formula  symmetry  case  method  near-Fermi-level density of states (DOS, window half-width ≈ 0.2 eV) [states/eV per atom]
NbGa3  I4/mmm  -  optB86b-vdW  0.153
orthorhombic ordered W<sub>0.75</sub>Mo<sub>0.25</sub>Si<sub>2</sub>  Immm, orthorhombic  (010) facet, film 11.8 angstroms in thickness  r²SCAN  0.339